First-principles data

| formula | space group | system | functional | remark | maximum zone-center phonon frequency (no LO-TO splitting) [cm^-1] |
|---|---|---|---|---|---|
| Y2ScRh3Ni3In3 | Imm2, orthorhombic | under biaxial strain of +1% in the (010) plane, other dimensions fixed | PBEsol | without LO-TO splitting | 226 |
| ordered RhCd0.5Hg1.5 | Cmmm, orthorhombic | uniaxial [010] strain of -1.5% | r²SCAN | without LO-TO splitting | 160 |